Simulation summary

amorphous phase of Ir80O20, melt-quenched; PBEsol (remark: its elements have begun to separate, so it may depend on the cell's size; a learned potential made the glass); representative O-to-nearest-O distance: 2.57 Å; typical O→Ir NN distance: 1.98 Å; representative Ir-to-nearest-Ir distance: 2.56 Å
Ti (space group P63/mmc), randomly placed interstitial O atoms, 3.1 per 100 lattice sites; PBEsol; typical spacing from one oxygen atom to the closest other oxygen atom: 4.88 Å; typical shortest O–Ti distance for each O atom: 2.05 Å; typical spacing from one titanium atom to the closest other titanium atom: 2.83 Å